First-principles data

surface step ZrBr4* + AlH2* → AlH2Br* + ZrBr3* at the Al-terminated (110) facet of D0_23-type ZrAl3 by rev-vdW-DF2 → Zr-Br separation at the saddle point for the dissociating bond 3.71 Å, Br–Al distance in the transition state, forming bond 2.38 Å, ν_imag of the transition state (magnitude, slab frozen) 34 cm^-1, Bader charge on the adsorbate in the transition state (net) -1.79 e, ZPE correction to the forward barrier 0.01 eV